Simulation summary

With r2SCAN, we obtain for Ru2Al3 in I4/mmm (Os2Al3-type structure, in tension along [001], other stresses relaxed) a minimum Ru–Al distance at maximum stress among atoms that are neighbors in the unstrained crystal of 2.52 Å, a largest separation of initially neighbouring ruthenium and aluminum atoms at the highest stress reached of 3.69 Å, a shortest Al–Al bond length at peak stress among bonds present in the unstrained crystal of 2.98 Å, a largest separation of initially neighboring aluminum atoms at the highest stress reached of 3.12 Å, a shortest Ru–Ru bond length at peak stress among bonds present in the unstrained crystal of 3.21 Å and a largest separation of initially neighboring ruthenium atoms at the highest stress reached of 3.21 Å.